At the hybrid DFT (HSE06) level, O_i near the a-HfO₂/a-In₃GaZn₂O₈ interface (0.9 Å into the amorphous HfO2 from interface 1, bonded to 2 Hf + 1 O at charge +1, bonded to 1 Hf + 1 In + 1 Zn at charge -2) (remark: one site in one model; this method missed its lab check) shows an isotropic O-17 hyperfine coupling of the atom with the most spin (charge state +1) of -52.8 MHz.

At the hybrid DFT (HSE06) level, interstitial O near the interface of amorphous SiO2 on amorphous InGaZnO4 (model 2) (1.1 Å into the amorphous InGaZnO4 from interface 2, bonded to 2 In + 1 Zn at charge +2, bonded to 2 In + 1 Zn at charge -2) (remark: one site in one model; this method missed its lab check) shows an isotropic O-17 hyperfine coupling of the atom with the most spin (charge state -1) of -81.1 MHz.

At the hybrid DFT (HSE06) level, near-interface Al_In after H addition in a stack of amorphous Al₂O₃ on (001)-oriented bixbyite In₂O₃ (at a depth of 6.6 Å from interface 1 in bixbyite In₂O₃) (remark: one site in one model; its depth differs with its charge; this method missed its lab check) shows an isotropic O-17 hyperfine coupling of the atom with the most spin (charge state +2) of -61.0 MHz.

At the hybrid DFT (HSE06) level, a Ga vacancy with added 3 H near the interface of amorphous HfO₂ on amorphous InGa₃Zn₂O₈ (in the amorphous InGa₃Zn₂O₈, 3.0 Å away from interface 1) (remark: one site in one model; this method missed its lab check) shows an isotropic O-17 hyperfine coupling of the atom with the most spin (charge state +3) of -50.2 MHz.

According to hybrid DFT (HSE06), hydrogen at an interstitial site near the junction of monoclinic-phase HfO₂(001) and amorphous SiO₂ (0.6 Å into the monoclinic HfO2 from interface 2, bonded to 1 O at charge +2, bonded to 1 Hf + 1 Si at charge -1) (remark: one site in one model; this method missed its lab check) has an isotropic O-17 hyperfine coupling of the atom with the most spin (charge state +2) of -36.9 MHz.